Calculated properties

We ran r2SCAN on orthorhombic Al3Cu2NiScY2 (Amm2, No. 38) and found that its lattice constant a is 3.966 Å, its unit cell dimension b is 11.92 Å and its length of lattice vector c is 6.844 Å.

We ran LDA on triclinic In4Au2Pd (P-1, No. 2) and found that its mean density of states in a window of roughly ±0.4 eV centred on EF is 0.333 states/eV per atom.

When the (001) surface plane of monoclinic GeTe2 (germanium ditelluride) (C2/c, No. 15) (11.5 Å thin film) is calculated with AM05 (remark: doubtful: it includes the strain energy of another functional's geometry), the surface energy γ is 0.30 J/m2.

When the (010) monoclinic RuNiLa2O6 surface (P21/c, No. 14) (11.3 Å thin film) is calculated with PBEsol, the mean density of states in a window of roughly ±0.2 eV centred on EF is 0.431 states/eV per atom, the spin polarisation of the electronic states near the Fermi level is -55.47 % and the maximum local spin moment is 1.394 μ_B.

We ran BEEF-vdW on a Zn atom occupying an In lattice site (Zn_{In}) in a sheet of In2Po5 (on 1 of 10 sublattice sites) and found that its workfunction is 4.98 eV.

When a W atom occupying a Ti lattice site (W_{Ti}) in rhombohedral Mo2TiSi2C5 (R3m, No. 160) (on 1 of 4 sublattice sites) is calculated with HISS, the mean density of states in a window of roughly ±0.4 eV centred on EF is 0.244 states/eV per atom.

We ran r2SCAN on the (010) monoclinic CrCuBaTe3 surface (P21/m, No. 11) (8.4 Å thin film) and found that its average nearest-neighbor distance ⟨dNN⟩ is 2.720 Å, its slab thickness between the outermost nuclei is 7.223 Å and its shortest interatomic distance is 2.503 Å.

When an In atom occupying a vanadium lattice site (In_{V}) in orthorhombic VTi2O6 (C222, No. 21) (on 1 of 4 sublattice sites) is calculated with r2SCAN, the mean density of states in a window of roughly ±0.4 eV centred on EF is 0.250 states/eV per atom, the spin polarisation of the electronic states near the Fermi level is 43.38 %, the net magnetic moment of the simulation cell (spin only) is 2 μ_B and the maximum local spin moment is 1.162 μ_B.

When a (101) surface slab of PdTi2 (ca. 12 Å thick, outermost titanium exchanged for magnesium) is calculated with WC, the mean density of states in a window of roughly ±0.2 eV centred on EF is 0.878 states/eV per atom.

When a neutral Sc vacancy defect (Vac_{Sc}) in monoclinic Ga2Sc2GeO8 (C2/m, No. 12) (26-site supercell, all Δμ = 0 relative to the elemental phases) is calculated with LDA (remark: doubtful: it includes the strain energy of another functional's geometry), the formation energy E_f is 13.95 eV.

When PdTl2Br5Cl (I4mm) is calculated with HSE06, the ρ_calc is 5.668 g/cc, the average nearest-neighbor distance ⟨dNN⟩ is 2.693 Å, the lattice constant a is 7.349 Å, the length of lattice vector c is 10.31 Å, the avg. NN distance (Cl) is 2.328 Å and the avg. NN distance (Br) is 2.461 Å.

When a neutral Al-on-Sb antisite (site 1 of 6) in GaAlSb2 (Pmm2) (24-atom cell, from the pure elements) is calculated with r2SCAN (remark: doubtful), the formation energy E_f is 2.17 eV.

When Zn substituting for Ti in geikielite (MgTiO3) (R-3) (1 in 8) is calculated with PBEsol, the net magnetic moment of the simulation cell (spin only) is 1.999 μ_B and the maximum local spin moment is 0.257 μ_B.

When the (010) orthorhombic SnAg2Se3 surface (Fdd2, No. 43) (12.8 Å thin film) is calculated with MACE-MPA-0 (machine-learned potential), the surface energy γ is 0.28 J/m2.

When a Cd atom occupying a Nb lattice site (Cd_{Nb}) (5-fold site) in tetragonal Nb5Ba2O9 (P4/mmm, No. 123) (on 1 of 10 sublattice sites) is calculated with rev-vdW-DF2 (remark: doubtful: it includes the strain energy of another functional's geometry), the substitutional energy is 2.95 eV.

When the (110) cubic InPtMg surface (F-43m, No. 216) (6.7 Å thin film) is calculated with r2SCAN+SOC, the workfunction is 3.95 eV.

When Au substituting for Rh in Y2IrRh (P4/mmm) (1 in 8) is calculated with r2SCAN, the lattice constant a is 4.880 Å, the length of lattice vector c is 3.376 Å, the mean dopant-site bond length (CN = 8) is 3.013 Å and the relative variation of the volume per atom is 0.866 %.

When tetragonal In3Zn2 (P4/mbm, No. 127) is calculated with r2SCAN, the volume is 21.8 Å^3/atom.

We ran HSE06 on orthorhombic Zr3N2 (Immm, No. 71) and found that its mean density of states in a window of roughly ±0.4 eV centred on EF is 0.320 states/eV per atom.

When the (100) tetragonal InAg3 surface (I4/mmm, No. 139) (8.3 Å thin film) is calculated with HSE06 (remark: doubtful: it includes the strain energy of another functional's geometry), the surface energy γ is 0.83 J/m2.

We ran r2SCAN+D3(BJ) on LaBiO2Br2 (P4mm) and found that its median photon energy hν for optical transitions is 6.603 eV.

We ran PBEsol+DMFT on an Ir atom occupying a Co lattice site (Ir_{Co}) (4-fold site) in hexagonal Co6MgAsP3 (P-6m2, No. 187) (on 1 of 18 sublattice sites) and found that its max. long-lived d moment (PM state) is 0.209 μ_B and its largest instantaneous d-shell magnetic moment is 1.386 μ_B.

We ran r2SCAN on the (001) orthorhombic PdYGe2 surface (Cmcm, No. 63) (4.3 Å thin film) and found that its mean density of states in a window of roughly ±0.2 eV centred on EF is 0.740 states/eV per atom.

We ran LDA on Te substituting for As (next to 1 Ga and 3 In) in In2GaAlAs4 (Pm) (1 in 16) (remark: doubtful: it includes the strain energy of another functional's geometry) and found that its substitutional energy is 0.66 eV.

We ran HSEsol on the (100) surface of SrCuGaSi2 (I-4m2) (6.4 Å film) (remark: doubtful: it includes the strain energy of another functional's geometry) and found that its surface energy γ is 0.93 J/m2.

When the (010) orthorhombic Al4CuAg2 surface (Imm2, No. 44) (9.6 Å thin film) is calculated with LDA, the workfunction is 4.32 eV.

When CaMgP2TeSe5 (P1) is calculated with PBE0 (remark: doubtful: it includes the strain energy of another functional's geometry), the formation energy referenced to the R3 phases of CaMgP2Se6 and CaMgP2Te6 is 4.949 meV atom⁻¹.

We ran AM05 on Ca substituting for La in BaLa2ZnS5 (I4/mcm) (1 in 8) (remark: doubtful: it includes the strain energy of another functional's geometry) and found that its substitutional energy is 2.15 eV.

When a neutral Pt-on-Au antisite defect (Pt_{Au}) in tetragonal AuPt2Sc3 (P4/mmm, No. 123) (24-atom supercell) is calculated with TM, the mean density of states in a window of roughly ±0.4 eV centred on EF is 0.640 states/eV per atom.

When ZrGeO4 (P4/nbm) is calculated with rigid-ion Morse (force field), the elastic Debye temperature θD is 604.2 K.

We ran PET-OMat-S (machine-learned potential) on tetragonal NiHf2Si2 (P4/mbm, No. 127) and found that its volume is 15.8 Å^3/atom.

When the (110) tetragonal Zn5CuAg4 surface (P4/mmm, No. 123) (8.3 Å thin film) is calculated with vdW-DF-C09, the workfunction is 4.23 eV.